Computed values

compound & case & theory & distance from the Rh atom to its nearest neighbour, C (charge -2) [Å] & displacement of the Rh atom from the lattice site (charge -2) [Å] \\
\hline
4H-carborundum & Rh atom occupying a Si lattice site, Wyckoff 2b site, 4-fold coordinated by C, mean neighbour distance 1.89 Å & r2SCAN & 2.08 & 0.01 \\